- Nb1 O6 Pb2 Sn1 [P4/mmm]: PBE theoretical density 8.486 g cm⁻³, average nearest-neighbor distance 2.206 Å, unit-cell parameter a 4.131 Å, unit-cell edge length c 8.279 Å, mean Nb-site bond distance (CN = 6) 2.037 Å
- N2 Ta1 Ti1 [P4/mmm]: LDA theoretical density 10.97 g cm⁻³, average nearest-neighbor distance 2.130 Å, unit-cell parameter a 3.021 Å, unit-cell edge length c 4.259 Å, mean Ti-site bond distance (CN = 6) 2.134 Å
- K1 Nb2 O6 Y1 [P4/mmm]: PBE theoretical density 5.218 g cm⁻³, average nearest-neighbor distance 2.161 Å, unit-cell parameter a 4.045 Å, unit-cell edge length c 7.970 Å, mean Nb-site bond distance (CN = 6) 2.019 Å
- Gd1 Pd3 [Pm-3m], -0.8% biaxial strain in the (110) plane: PBEsol theoretical density 11.80 g cm⁻³, average nearest-neighbor distance 2.858 Å, minimum distance from Pd to its nearest neighbors 2.858 Å, maximum first-shell bond length around palladium 2.903 Å, strain component in the direction normal to (110) 0.744 %